Calculated properties

| crystal | symmetry | system | method | mean atomic volume [Å³/atom] |
|---|---|---|---|---|
| Ti3NbC2N2 | P4mm | - | optB86b-vdW | 10.2 |
| YCuSnSe2S | Cc | +1.2% biaxial strain in the (100) plane | SevenNet-l3i5 (machine-learned potential) | 24.5 |
| TaIrRhZn | I-4m2, #119 | ε_[001] = +0.75%, uniaxial | PET-OMat-S (machine-learned potential) | 15.0 |
| SrInO$_{6}$I | P312, #149 | - | DFT-r2SCAN | 14.8 |